[PBE0@PBE] BiSbSeTe2, nanosheet, ε_yy = +4.5%, other strain components zero, y in-plane and ⊥ shortest lattice vector: ionization energy = 5.83 eV
[PBE0@PBE] MoWTe4, nanosheet: ionization energy = 5.27 eV
[PW91] CoBrCl, nanosheet: ionization energy = 6.14 eV
[DFT (PBE)] Ge2SSe3, nanosheet, in the unit cell of Sn2SSe3: ionization energy = 6.25 eV
[DFT (PBEsol)] HfSSe, sheet, +3.2% uniaxial strain along a shortest lattice vector (remark: doubtful): ionization energy = 5.67 eV
[r²SCAN+rVV10] WSeTe, nanosheet, +2.4% in-plane biaxial strain: ionization energy = 5.14 eV
[revPBE] PbSO4, sheet: ionization energy = 6.97 eV
[DFT (PBE)] GeSnS2Se2, nanosheet: ionization energy = 5.93 eV
[DFT (PBE)] Ge4NH4I, sheet (remark: doubtful): ionization energy = 4.46 eV
[DFT (PBE)] GeSSe, nanosheet, +1.5% in-plane biaxial strain (remark: doubtful): ionization energy = 6.24 eV
[DFT (r2SCAN)] GeS, nanosheet, -2.4% in-plane biaxial strain: ionization energy = 5.29 eV
[hybrid DFT (HSE06)] BiSbI6, nanosheet: ionization energy = 6.65 eV